{"compound": "hexagonal Ti₆FeIn₂", "space_group": "P-62m", "system": "neutral Ti-site vacancy (13-fold site), 27-atom host supercell", "method": "LDA", "density of electronic states g(E) within roughly 0.4 eV on either side of the Fermi level [states/eV per atom]": 1.240}
{"compound": "tetragonal Ta₄CrFe₃", "space_group": "P4/mmm", "system": "neutral Fe-site vacancy (site 1 of 2), 32-atom host supercell", "method": "GGA-PBEsol", "density of electronic states g(E) within roughly 0.4 eV on either side of the Fermi level [states/eV per atom]": 0.848, "spin polarization P close to the Fermi level [%]": 30.76, "total spin moment ms of the cell [μ_B]": 5.366, "maximum local spin moment [μ_B]": 1.000}